Calculated properties

Compound, Symmetry, Case, Method, Remark, Result
2H-tantalum diselenide, P6₃/mmc, uniaxial [1-100] strain of +1.6%, rVV10, -, min. optical phonon freq. at Γ (imag. as negative) 15.07 cm⁻¹
ZnCd₂SeTe₂, I-4m2, at the lattice parameters of Hg₂ZnSeTe₂, HISS, -, calculated direct band gap 1.852 eV
In₃PtLa, I4mm, +1% (001) biaxial strain, LDA, -, calculated electronic band gap 0.00 eV
Li₆S₂Se, I4/mmm, -, r2SCAN, -, a 4.091 Å; c lattice constant 17.39 Å; mass per unit volume 2.108 g/cm3; nearest-neighbor distance averaged over all atoms 2.494 Å
ZnPdSc₂, Immm, -, r2SCAN, -, a 4.687 Å; unit-cell parameter b 4.688 Å; c lattice constant 6.619 Å; mass per unit volume 5.977 g/cm3; nearest-neighbor distance averaged over all atoms 2.869 Å; Sc–neighbour distance averaged over the 8 closest atoms 2.869 Å
CdTlNaTe₂, C2/m, -, PET-OMAD-S (machine-learned potential), -, modulus of rigidity (Hill average) 9.27 GPa; Young's modulus E in the Hill approximation 24.31 GPa; Poisson's ratio (Voigt–Reuss–Hill average) 0.312; longitudinal wave velocity of the polycrystalline aggregate 2.346 km/s; aggregate shear-wave velocity VS 1.227 km/s; Debye temperature from elastic constants 128.6 K
CoAg2SnTe4, I-42m, -, r2SCAN, not the ground state, enthalpy of formation -0.12 eV per atom
In3B2NAs4, R3m, -, HSE06, -, DOS near EF (about ±0.2 eV) 0.077 states/eV per atom
Cu₂V, Immm, -, r2SCAN, without LO-TO splitting, top zone-centre optical mode 266 cm⁻¹
Y3Fe2Hg, P4/mmm, -, HSE06, not the ground state; doubtful; without LO-TO splitting, top zone-centre optical mode 177 cm⁻¹
HfLa₂MgO₆, R3, -, r2SCAN, doubtful, calculated direct band gap 5.004 eV
PbSiS₄, I-4, -, PBEsol, -, hole effective mass mh* harmonically averaged over directions 0.617 m_0; modulus of rigidity (Hill average) 9.36 GPa; Young's modulus E in the Hill approximation 23.35 GPa; elastic tensor component C11 28.06 GPa; elastic tensor component C12 0.64 GPa